First-principles data

| formula | theory | remark | Ta-Cl distance in the transition state (breaking bond) [Å] | magnitude of the transition state's imaginary frequency (rigid slab) [cm-1] | net Bader charge on the adsorbate in the transition state [e] | zero-point correction to the forward barrier [eV] |
|---|---|---|---|---|---|---|
| the reaction Ta(HCl)(NH)Cl4* → Ta(NH)Cl4* + HCl* on N-terminated ε-TaN(10-11) | rev-vdW-DF2 | a lower path, on which other bonds change too, may exist; a reactant or product has no intact minimum; further bonds break past the saddle | 3.95 | 32 | -1.47 | 0.01 |